Computed values

When PtNiGeSi (Pm, monoclinic) (+1% isotropic strain within the (010) plane) is calculated with DFT (PBE), the lattice constant a is 5.489 Å, the lattice constant b is 3.532 Å, the lattice constant c is 6.071 Å, the density is 10.00 g/cm³, the mean distance to the nearest neighbour is 2.381 Å and the shortest distance from Ni to its first shell of neighbours is 2.291 Å.
We ran PET-MAD-S 1.6 (machine-learned potential) on ordered PbSe0.5Te0.5 (C2/m, monoclinic) (P2/m ordering, 50% unlike pairs) and found that its volume is 32.4 Å³ per atom.
We ran MACE-MPA-0 (machine-learned potential) on NaLiVO2 (Cm, monoclinic) (under uniaxial strain of +1.5% in the [010] direction) and found that its volume is 13.9 Å³ per atom.
When Co2PtPd (Pmmm, orthorhombic) (-1.5% isotropic strain within the (001) plane) is calculated with PET-OMat-S (machine-learned potential), the volume is 13.0 Å³ per atom.